formula  case  theory  remark  shortest bond length O-O [Å]  longest bond length O-O [Å]  height above the adsorbate-free surface's top heavy atom [Å]
clean Si0.5Ge0.5(100)-p(2×2) with buckled dimers  O atom (bonded to 2 O) of intact adsorbed O3, surface concentration Γ = 0.82 nm⁻²  r2SCAN+rVV10  one random arrangement of the alloy; at best metastable, as a reacted form is lower  1.40  1.53  1.6